Computed values

With r²SCAN, we obtain for Y2IrAu in P4/mmm an Y 4d electron count per atom (filled states) of 2.1, a centroid of the occupied Y 4d PDOS (E_F = 0) of -2.83 eV, an Ir 5d electron count per atom (filled states) of 8.1, a centroid of the occupied Ir 5d PDOS (E_F = 0) of -2.60 eV, an Au 5d electron count per atom (filled states) of 9.6 and a centroid of the occupied Au 5d PDOS (E_F = 0) of -5.10 eV.
With r²SCAN, we obtain for hexagonal Y3PdIn2Al3 in P-62m an In 5p electron count per atom (filled states) of 2.4, a centroid of the occupied In 5p PDOS (E_F = 0) of -2.36 eV, an Al 3p electron count per atom (filled states) of 2.3 and a centroid of the occupied Al 3p PDOS (E_F = 0) of -3.03 eV.
Calculations on CsTlGeOSe2 in C2/m with r2SCAN+rVV10 yield a Se 4p electron count per atom (filled states) of 4.6 and a normalized first moment of the occupied Se 4p projected density of states about the VBM of -1.61 eV.
With r2SCAN+rVV10, we obtain for monoclinic C5H8BrCuF2NO2 in P21/m a C 2p electron count per atom (filled states) of 2.8, a normalized first moment of the occupied C 2p projected density of states about the VBM of -5.09 eV, an O 2p electron count per atom (filled states) of 5.1, a normalized first moment of the occupied O 2p projected density of states about the VBM of -4.28 eV, a Br 4p electron count per atom (filled states) of 5.0 and a normalized first moment of the occupied Br 4p projected density of states about the VBM of -2.24 eV.
With r²SCAN, we obtain for monoclinic K2TcO2F4 in C2/m a K 3p electron count per atom (filled states) of 6.0, a normalized first moment of the occupied K 3p projected density of states about the VBM of -11.29 eV, a Tc 4d electron count per atom (filled states) of 4.3, a normalized first moment of the occupied Tc 4d projected density of states about the VBM of -4.46 eV, an O 2p electron count per atom (filled states) of 4.7 and a normalized first moment of the occupied O 2p projected density of states about the VBM of -2.07 eV.
With r²SCAN, we obtain for orthorhombic VWNi6 in Pmm2 a V 3d electron count per atom (filled states) of 3.9, a centroid of the occupied V 3d PDOS (E_F = 0) of -2.51 eV, a W 5d electron count per atom (filled states) of 5.1, a centroid of the occupied W 5d PDOS (E_F = 0) of -3.69 eV, a Ni 3d electron count per atom (filled states) of 8.8 and a centroid of the occupied Ni 3d PDOS (E_F = 0) of -2.38 eV.
Calculations on trigonal Ca2H3Cl in P-3m1 with r²SCAN yield a H 1s electron count per atom (filled states) of 1.7, a normalized first moment of the occupied H 1s projected density of states about the VBM of -3.77 eV, a Cl 3p electron count per atom (filled states) of 5.8 and a normalized first moment of the occupied Cl 3p projected density of states about the VBM of -5.85 eV.
Calculations on orthorhombic CeIn2 in Imma with r²SCAN yield a Ce 5d electron count per atom (filled states) of 2.1, a centroid of the occupied Ce 5d PDOS (E_F = 0) of -1.73 eV, a Ce 4f electron count per atom (filled states) of 1.1, a centroid of the occupied Ce 4f PDOS (E_F = 0) of -0.47 eV, an In 5s electron count per atom (filled states) of 1.0 and a centroid of the occupied In 5s PDOS (E_F = 0) of -5.82 eV.
Calculations on orthorhombic Y3Ni4 in Cmcm with r²SCAN yield an Y 4d electron count per atom (filled states) of 2.2, a centroid of the occupied Y 4d PDOS (E_F = 0) of -2.19 eV, a Ni 3d electron count per atom (filled states) of 8.9 and a centroid of the occupied Ni 3d PDOS (E_F = 0) of -1.92 eV.
With r2SCAN+rVV10, we obtain for cubic CuInCr4Te8 in F-43m a Cu 3d electron count per atom (filled states) of 9.8, a centroid of the occupied Cu 3d PDOS (E_F = 0) of -2.34 eV, an In 5s electron count per atom (filled states) of 1.1, a centroid of the occupied In 5s PDOS (E_F = 0) of -6.94 eV, an In 5p electron count per atom (filled states) of 1.8 and a Cr 3d electron count per atom (filled states) of 4.8.
Calculations on rhombohedral Ba2EuB6O12 in R-3 with r²SCAN yield a Ba 5p electron count per atom (filled states) of 5.9, a normalized first moment of the occupied Ba 5p projected density of states about the VBM of -15.10 eV, a Eu 5d electron count per atom (filled states) of 0.7, a normalized first moment of the occupied Eu 5d projected density of states about the VBM of -7.29 eV, a Eu 4f electron count per atom (filled states) of 7.0 and a normalized first moment of the occupied Eu 4f projected density of states about the VBM of -0.08 eV.
Calculations on monoclinic BiTcO4F in C2/m with r²SCAN yield an O 2p electron count per atom (filled states) of 4.8, a normalized first moment of the occupied O 2p projected density of states about the VBM of -4.50 eV, a F 2p electron count per atom (filled states) of 5.6 and a normalized first moment of the occupied F 2p projected density of states about the VBM of -4.77 eV.
Calculations on monoclinic MnZrSe3 in C2/m with r²SCAN yield a Mn 3d electron count per atom (filled states) of 5.3, a normalized first moment of the occupied Mn 3d projected density of states about the VBM of -3.17 eV, a Zr 4d electron count per atom (filled states) of 2.6, a Se 4p electron count per atom (filled states) of 4.7 and a normalized first moment of the occupied Se 4p projected density of states about the VBM of -2.85 eV.
With r²SCAN, we obtain for rocksalt HoSe in Fm-3m a Ho 5d electron count per atom (filled states) of 2.3, a Se 4p electron count per atom (filled states) of 4.5 and a centroid of the occupied Se 4p PDOS (E_F = 0) of -5.46 eV.
With r²SCAN, we obtain for monoclinic MoMn2P12 in C2/c a Mo 4d electron count per atom (filled states) of 5.5, a normalized first moment of the occupied Mo 4d projected density of states about the VBM of -2.54 eV, a Mn 3d electron count per atom (filled states) of 6.2, a normalized first moment of the occupied Mn 3d projected density of states about the VBM of -1.71 eV, a P 3p electron count per atom (filled states) of 3.4 and a normalized first moment of the occupied P 3p projected density of states about the VBM of -4.71 eV.
With r2SCAN+rVV10, we obtain for triclinic C22H28N2O6 in P-1 a C 2p electron count per atom (filled states) of 2.8, a normalized first moment of the occupied C 2p projected density of states about the VBM of -5.10 eV, a H 1s electron count per atom (filled states) of 0.6, a normalized first moment of the occupied H 1s projected density of states about the VBM of -6.07 eV, an O 2p electron count per atom (filled states) of 4.6 and a normalized first moment of the occupied O 2p projected density of states about the VBM of -3.61 eV.